Compound, System, Method, Remark, Total electron impact ionisation cross-section at 10 eV [Å²], Total electron impact ionisation cross-section at 12 eV [Å²], Total electron impact ionisation cross-section at 15 eV [Å²], Total electron impact ionisation cross-section at 20 eV [Å²], Total electron impact ionisation cross-section at 30 eV [Å²], Total electron impact ionisation cross-section at 50 eV [Å²]
gaseous VO(OH)2, name: dihydroxooxovanadium, binary-encounter-Bethe (BEB) theory on Hartree-Fock orbitals with an ωB97M-V threshold, not checked against measurements; its ionization threshold is unsure; Hartree-Fock's electronic state may differ from DFT's, 0.0538, 0.225, 0.621, 2.03, 4.44, 6.79
gaseous GaH3(NMe3), name: trihydrido(trimethylamine)gallium, binary-encounter-Bethe (BEB) theory on Hartree-Fock orbitals with an ωB97M-V threshold, not checked against measurements, 0.0680, 0.812, 2.05, 5.07, 9.67, 13.5
gaseous GaHF, name: fluorohydridogallium, binary-encounter-Bethe (BEB) theory on Hartree-Fock orbitals with an ωB97M-V threshold, not checked against measurements, 0.0963, 0.296, 0.632, 1.45, 2.69, 3.82
gaseous AsH2(NHtBu), name: (tert-butylamino)arsine, binary-encounter-Bethe (BEB) theory on Hartree-Fock orbitals with an ωB97M-V threshold, not checked against measurements, 0.302, 0.983, 2.55, 6.40, 12.0, 16.6
gaseous IrH(CO), name: carbonylhydridoiridium, binary-encounter-Bethe (BEB) theory on Hartree-Fock orbitals with an ωB97M-V threshold, not checked against measurements; Hartree-Fock's electronic state may differ from DFT's, 0.311, 1.01, 2.27, 4.25, 7.08, 9.29
gaseous BiF2, name: bismuth difluoride, binary-encounter-Bethe (BEB) theory on Hartree-Fock orbitals with an ωB97M-V threshold, not checked against measurements, 0.146, 0.393, 0.738, 1.70, 3.44, 5.03
gaseous SiH3(NiPr2), name: (diisopropylamino)silane (DIPAS), binary-encounter-Bethe (BEB) theory on Hartree-Fock orbitals with an ωB97M-V threshold, not checked against measurements, 0.353, 0.703, 2.34, 7.15, 14.5, 20.6
gaseous SiCpF, name: (cyclopentadienyl)fluorosilicon, binary-encounter-Bethe (BEB) theory on Hartree-Fock orbitals with an ωB97M-V threshold, not checked against measurements, 0.300, 1.36, 2.76, 5.49, 9.90, 13.6
gaseous SeEtCl, name: chloro(ethyl)selenium, binary-encounter-Bethe (BEB) theory on Hartree-Fock orbitals with an ωB97M-V threshold, not checked against measurements, 0.311, 0.850, 2.18, 5.13, 9.12, 12.2
gaseous SeCl, name: selenium monochloride, binary-encounter-Bethe (BEB) theory on Hartree-Fock orbitals with an ωB97M-V threshold, not checked against measurements, 0.0685, 0.505, 1.41, 3.26, 5.46, 7.02
gaseous Sn(OH)(OiPr), name: hydroxo(isopropoxo)tin, binary-encounter-Bethe (BEB) theory on Hartree-Fock orbitals with an ωB97M-V threshold, not checked against measurements, 0.101, 0.493, 1.72, 4.85, 9.57, 13.6
gaseous [CuF]2, name: copper monofluoride dimer, binary-encounter-Bethe (BEB) theory on Hartree-Fock orbitals with an ωB97M-V threshold, not checked against measurements; its ionization threshold is unsure; Hartree-Fock's electronic state may differ from DFT's, 0.0290, 0.115, 0.432, 1.65, 3.79, 6.14
gaseous Ir(OMe), name: methoxoiridium, binary-encounter-Bethe (BEB) theory on Hartree-Fock orbitals with an ωB97M-V threshold, not checked against measurements; its ionization threshold is unsure; Hartree-Fock's electronic state may differ from DFT's, 0.318, 0.959, 2.32, 4.60, 7.76, 10.3
gaseous SiCl3(NEt2), name: trichloro(diethylamino)silane, binary-encounter-Bethe (BEB) theory on Hartree-Fock orbitals with an ωB97M-V threshold, not checked against measurements, 0.158, 0.452, 2.13, 7.43, 15.3, 22.1
gaseous PdI2, name: palladium diiodide, binary-encounter-Bethe (BEB) theory on Hartree-Fock orbitals with an ωB97M-V threshold, not checked against measurements; Hartree-Fock's electronic state may differ from DFT's, 0.355, 1.81, 4.33, 7.98, 12.2, 14.9
gaseous GaMe2(OtBu), name: (tert-butoxo)dimethylgallium, binary-encounter-Bethe (BEB) theory on Hartree-Fock orbitals with an ωB97M-V threshold, not checked against measurements, 0.0871, 0.486, 1.85, 6.41, 13.2, 19.1
gaseous WSF2, name: difluorosulfidotungsten, binary-encounter-Bethe (BEB) theory on Hartree-Fock orbitals with an ωB97M-V threshold, not checked against measurements; Hartree-Fock's electronic state may differ from DFT's, 0.162, 0.627, 1.87, 3.70, 6.60, 8.98
gaseous HMe-amd, "name: N,N'-dimethylacetamidine", binary-encounter-Bethe (BEB) theory on Hartree-Fock orbitals with an ωB97M-V threshold, not checked against measurements, 0.310, 0.810, 1.82, 4.70, 9.34, 13.5
gaseous Et2S, name: diethyl sulfide, binary-encounter-Bethe (BEB) theory on Hartree-Fock orbitals with an ωB97M-V threshold, not checked against measurements, 0.385, 0.931, 2.24, 5.48, 10.2, 14.1
gaseous AlPhCl2, name: dichloro(phenyl)aluminium, binary-encounter-Bethe (BEB) theory on Hartree-Fock orbitals with an ωB97M-V threshold, not checked against measurements, 0.159, 0.836, 2.90, 7.54, 14.1, 19.6
gaseous GaMe2(SiMe3), name: dimethyl(trimethylsilyl)gallium, binary-encounter-Bethe (BEB) theory on Hartree-Fock orbitals with an ωB97M-V threshold, not checked against measurements, 0.404, 1.14, 2.92, 8.05, 14.9, 20.4
gaseous ZnEt(NHMe), name: ethyl(methylamido)zinc, binary-encounter-Bethe (BEB) theory on Hartree-Fock orbitals with an ωB97M-V threshold, not checked against measurements, 0.368, 0.975, 2.22, 5.14, 9.39, 13.0
gaseous InCp, name: (cyclopentadienyl)indium, binary-encounter-Bethe (BEB) theory on Hartree-Fock orbitals with an ωB97M-V threshold, not checked against measurements, 1.02, 2.37, 4.07, 7.11, 11.3, 14.8
gaseous IrCl2Br, name: bromodichloroiridium, binary-encounter-Bethe (BEB) theory on Hartree-Fock orbitals with an ωB97M-V threshold, not checked against measurements; Hartree-Fock's electronic state may differ from DFT's, 0.0208, 0.259, 1.72, 5.17, 9.77, 13.5